DFT results

crystal & space group & theory & remark & formation enthalpy [eV atom⁻¹] \\
\hline
V₃MnCP₂ & P-62m & GGA-PBE & - & -0.67 \\
SrAlSiH & P3m1 & optB88-vdW & - & -0.54 \\
Sr₂NbRuO₆ & C2/m & GGA-PBEsol & - & -2.54 \\
Ag2TaNbO6 & R3 & optB88-vdW & doubtful: it includes the strain energy of another functional's geometry & -2.21 \\
Hf₂ZrTiO₈ & P-42m & GGA-PBE & doubtful: it includes the strain energy of another functional's geometry & -3.30 \\
AgPt & P-6m2 & BLYP & - & -0.06 \\
CdZnSe2 & P63mc & GGA-PBEsol & - & -0.59 \\
Pb₂LaTaO₆ & C2/m & SevenNet-l3i5+D3(BJ) (machine-learned potential) & - & -2.37 \\
NbBiO₅ & Cc & GGA-PBE & - & -1.65 \\
SrTiO₂Se & Pmm2 & GGA-PBE & - & -2.38 \\
SnGeSi₂O₈ & Immm & GGA-PBE & - & -1.89 \\
Sb2Mn2O7 & Fd-3m & r2SCAN+rVV10 & not the ground state; doubtful: it includes the strain energy of another functional's geometry & -1.63 \\